Computed values

formula, space group, method, result
NaBa2CoN2, P42/mnm, r²SCAN, ρ_calc 4.89 g/cm³; energy above the convex hull of competing phases 43 meV atom⁻¹; cohesive energy Ec 3.70 eV atom⁻¹
CsDyBi2Se5, Pnma, r2SCAN+rVV10, ρ_calc 6.50 g/cm³; energy above the convex hull of competing phases 2 meV atom⁻¹
SrCrF5, C2/c, r2SCAN+U, ρ_calc 3.55 g/cm³; energy above the convex hull of competing phases 25 meV atom⁻¹
Tl4Ge8S3, P-3m1, r2SCAN+rVV10, ρ_calc 6.80 g/cm³; energy above the convex hull of competing phases 170 meV atom⁻¹; cohesive energy Ec 3.47 eV atom⁻¹; Fermi-level density of states 0.16 per eV per atom
TiGeO4, Pmmm, r²SCAN, ρ_calc 5.16 g/cm³; energy above the convex hull of competing phases 21 meV atom⁻¹; cohesive energy Ec 5.87 eV atom⁻¹
TiWO4, C2/m, r2SCAN+rVV10, ρ_calc 7.71 g/cm³; energy above the convex hull of competing phases 26 meV atom⁻¹; cohesive energy Ec 6.86 eV atom⁻¹; Fermi-level density of states 0.27 per eV per atom
Sc2AuZn, P4/mmm, r²SCAN, ρ_calc 7.74 g/cm³; energy above the convex hull of competing phases -8 meV atom⁻¹; Fermi-level density of states 0.40 per eV per atom
TlAlTiSiO6, I41/a, r2SCAN+U, ρ_calc 4.17 g/cm³; energy above the convex hull of competing phases 59 meV atom⁻¹